DFT results

r²SCAN run on Ca4MgTe5 (Immm), -1% biaxial strain in the (001) plane finished: volume = 30.8 Å³ per atom
r2SCAN+D4 run on RbNa2H3 (Immm) finished: volume = 18.1 Å³ per atom
HSE run on antimony sulfide (P2_1/m) finished: avg. 1NN shell distance (S site) = 2.766 Å
SevenNet-0 (machine-learned potential) run on Ru3Sb (P6_3/mmc) finished: formation energy from the elements = 0.18 eV per atom
LDA run on ordered Sn0.1Ge0.3Si0.6 (I-4m2) (remark: doubtful: the gap is so narrow that the bands may be inverted) finished: me* = 0.26 m_0
GGA-PBEsol run on ordered In0.6Al0.4As0.6Sb0.4 (R3m), +3% biaxial strain in the (10-10) plane, other dimensions held (remark: without LO-TO splitting) finished: ω_max(Γ) = 326 cm-1
HSE06+D3(BJ) run on Hf2ZrTe5Se (Cm) finished: formation energy from the elements = -1.09 eV per atom
HSE run on MgTiRuIr (F-43m) finished: bulk modulus = 206 GPa
GGA-PBEsol run on ordered Mg0.5Cd0.5O (I-42d) finished: volume = 13.9 Å³ per atom
LDA run on Ag2TlBiCl6 (R3), +1% biaxial strain in the (0001) plane finished: calculated minimum direct band gap = 2.398 eV
LDA run on half-Heusler TiPdSn finished: calculated minimum direct band gap = 1.295 eV
PET-OMAD-S (machine-learned potential) run on HgPbS (Pmn2_1) finished: volume = 28.3 Å³ per atom
GGA-PBEsol run on Heusler Co2MnSb (Fm-3m), at 1.5 GPa finished: volume = 12.9 Å³ per atom
r²SCAN run on Nb4C3N (Cmmm), on the lattice of Hf4C3N finished: N(E) within ~0.2 eV of EF = 0.281 states/eV per atom
HSE run on Rb2Na2HgAs2 (R-3m) finished: volume = 36.3 Å³ per atom
GGA-PBEsol run on Hf2ZrTi3N6 (C2/m), at 6 GPa finished: volume = 10.2 Å³ per atom
vdW-DF3-opt1 run on Zr2HfIn3 (P4/mmm) finished: N(E) within ~0.2 eV of EF = 0.643 states/eV per atom
GGA-PBEsol run on ZrPd2Zn3 (P4mm), on the lattice of TiPd2Zn3 finished: N(E) within ~0.2 eV of EF = 0.608 states/eV per atom
SCAN+rVV10 run on Ca3BPO3 (P6_3/mmc) finished: formation energy from the elements = -2.67 eV per atom
optB88-vdW run on hexagonal lanthana (P-3m1), +3% uniaxial strain along [11-20], other dimensions held finished: E_strained − E_unstrained = 9.224 meV atom⁻¹, σ (uniaxial, tension positive) = 5.771 GPa
vdW-DF2 run on MnRuRhGe (F-43m) (remark: without LO-TO splitting) finished: ω_max(Γ) = 206 cm-1
GGA-PBEsol run on ordered Sc0.2In0.6Ga0.2N (R3m), -2.25% biaxial strain in the (0001) plane finished: volume = 14.0 Å³ per atom
LDA run on Cu3Sn4 (C2/m) finished: N(E) within ~0.2 eV of EF = 0.353 states/eV per atom
HSE run on CsZnBiF6 (P312), -1.5% biaxial strain in the (10-10) plane, other dimensions held finished: calculated minimum direct band gap = 6.197 eV